Calculated properties

At the PBE+D3(BJ) level, a (111) thin film of Lu-Ga compound LuGa3 (roughly 10 angstroms thick) shows an electron work function of 4.04 eV.

According to PBE, Ga substituting for Ti in TiVO4 (Cmmm) (1 in 4) has a lattice constant a of 6.480 Å, a lattice parameter b of 6.584 Å, a c lattice constant of 2.900 Å, a mean dopant–neighbour distance over the 6 closest atoms of 2.001 Å and a volume change per atom of -0.683 %.

At the PBE level, the (11-20) surface of indium aluminum nitride InAl2N3 (P3m1, #156) (8.1 Å thick layer) shows an IP of 5.14 eV.

According to PBEsol, a substitutional gallium impurity at the silicon site (site 2 of 3) in titanium aluminum silicide Ti4AlSi3 (Pm, #6) (16.7% Ga doping) has an electronic DOS in a window of about ±0.4 eV centered on the Fermi energy of 0.560 states/eV per atom.